{"compound": "La4O4SSe", "space_group": "No. 10", "system": "+3.6% biaxial strain parallel to (001), zero out-of-plane strain", "method": "PBE", "electron band mass [m_e]": 1.03}
{"compound": "VOCl", "space_group": "Pmmn", "system": "+2.25% biaxial strain in the (001) plane", "method": "r2SCAN+D3(BJ)", "theoretical bandgap energy [eV]": 0.25, "experiment": "unstrained VOCl (Pmmn): band gap 2.0 eV (bulk)"}
{"compound": "SnSi7Ge8", "space_group": "No. 6", "method": "PET-OMat-S (machine-learned potential)", "VRH shear modulus G [GPa]": 48.14, "Young's modulus E in the Hill approximation [GPa]": 116.8}
{"compound": "rock-salt SrS", "method": "PBEsol", "electron band mass [m_e]": 0.40}
{"compound": "TaK2SbO6", "space_group": "No. 123", "method": "HSE06@PBE", "theoretical minimum direct energy gap [eV]": 2.607}
{"compound": "GeSiO4", "space_group": "No. 109", "method": "PBEsol", "E_f [eV atom⁻¹]": -2.16}
{"compound": "SnHgAg2Se4", "space_group": "No. 121", "method": "MACE-MPA-0 (machine-learned potential)", "softest optical mode frequency at q = 0 (negative if unstable) [cm^-1]": 23.18}
{"compound": "Ga2LiNaSe4", "space_group": "No. 20", "method": "r2SCAN+D3(BJ)-ATM", "directionally averaged hole effective mass (harmonic mean) [m_e]": 0.647}